Calculated properties

According to TASK, the (11-20) facet of B4 MgS (14.1 Å slab) has a theoretical band-gap energy of 5.89 eV.

According to LDA, the (110) facet of BNbO4 (space group F-43m) (5.4 Å slab) has a theoretical band-gap energy of 0.46 eV.

At the HSE06 level, the (11-20) surface of LaNiCu2 (space group R3m) (6.2 Å film) shows a theoretical band-gap energy of 0.00 eV.

According to optPBE-vdW, La2PSe (space group C2/c) has a theoretical band-gap energy of 0.00 eV.

At the HSE06 level, Ba2Cu2S3O (space group Fmmm) shows a theoretical band-gap energy of 0.00 eV.

According to HSE12s, a (110) film of Zr2NbAg (about 7 Å thick, with Au for the outermost Ag) has a theoretical band-gap energy of 0.00 eV.

According to HSE06, the (10-10) surface of Zr2NiP2 (space group P63/mmc) (13.0 Å film) has a theoretical band-gap energy of 0.00 eV.

At the PBEsol+DMFT level, IrCo (space group P-6m2) shows a theoretical band-gap energy of 0.00 eV.

At the optPBE-vdW level, the (10-10) facet of Ni6Ge2Si (space group P-62m) (22.2 Å slab) shows a theoretical band-gap energy of 0.00 eV.

At the HSEsol level, TiAlN (space group I-4m2) shows a theoretical band-gap energy of 0.00 eV.

According to mBEEF, the (110) facet of V5Cr4 (space group I4/mmm) (12.3 Å slab) has a theoretical band-gap energy of 0.00 eV.

At the r2SCAN level, the (0001) surface of Sc3S2 (space group R-3c) (8.8 Å film) shows a theoretical band-gap energy of 0.00 eV.

According to HSE06, Co5Al (space group P-62m) has a theoretical band-gap energy of 0.00 eV.

Measurements on bulk TiO2 (anatase, I41/amd) find a band gap of 3.3 eV (298 K, stated as direct). According to HSE12s, the (101) facet of anatase TiO2 (space group I41/amd) (3.5 Å slab) has a theoretical band-gap energy of 5.20 eV.

At the HSE06 level, the (11-20) facet of In2AuCoSb2 (space group R-3m) (4.4 Å slab) shows a theoretical band-gap energy of 0.00 eV.

In experiments on bulk AgF (rocksalt, Fm-3m), the band gap is 2.8 eV (indirect). According to HSE12, the (10-10) surface of AgF (space group P63/mmc) (7.9 Å film) has a theoretical band-gap energy of 1.86 eV.

According to r2SCAN, ZrCuGe (space group Pnma) has a theoretical band-gap energy of 0.00 eV.

According to rev-vdW-DF2, the (100) facet of MgHfZn (space group P4/nmm) (4.8 Å slab) has a theoretical band-gap energy of 0.00 eV.

At the MS0 level, BaLaS2F (space group P4/nmm) shows a theoretical band-gap energy of 1.01 eV.

At the HSE06 level, a (100) thin film of KCuO2 (t ≈ 9 Å, outermost K atoms replaced with Cs) shows a theoretical band-gap energy of 2.72 eV.

At the HSEsol level, the (10-10) surface of La3Pt2NiSn3 (space group P-62m) (13.1 Å film) shows a theoretical band-gap energy of 0.00 eV.

At the HSE06 level, SnSi3Ge2C2 (space group Pm) shows a theoretical band-gap energy of 0.00 eV.

At the r2SCAN level, Mn3FeZn2Al2 (space group Fmmm) shows a theoretical band-gap energy of 0.00 eV.

According to PBEsol, the (11-20) surface of Pb2SnSeTe2 (space group P3m1) (11.1 Å film) has a theoretical band-gap energy of 0.46 eV.